Simulation summary

Formula; Space group; Case; Functional; Ratio of coherences' conductivity κC to total lattice thermal conductivity at 300 K (Boltzmann equation, machine-learned force field) [%]; Γ_4ph/Γ_total of heat-carrying modes (300 K, BTE, ML potential) [%]; Mean free path above which phonons carry half of the heat at 300 K (Boltzmann transport, machine-learned potential) [nm]; 300 K lattice thermal conductivity (LTC) along a from the Peierls–Boltzmann equation using a machine-learned potential [W/m·K]; b-axis lattice thermal conductivity at 300 K (machine-learned interatomic potential, phonon BTE) [W/m·K]; c-axis lattice thermal conductivity at 300 K from the Boltzmann transport equation with a machine-learned potential [W/m·K]; expt.
AlN; P6₃mc, No. 186; temperature: 300, grain: 20; Boltzmann equation in PET-MAD, on a structure that the potential relaxed and DFT didn't; 0.06; 2.1; 196.1; 286.91; 286.91; 280.76; "AlN (phase not stated): thermal conductivity = 180 W/(m K) (ceramic, sintered with 8% Y2O3, yttrium aluminate second phase); AlN (wurtzite, P63mc): thermal conductivity = 2.85 W/(cm K), or 285 W/(m K) (300 K, highest measured value)"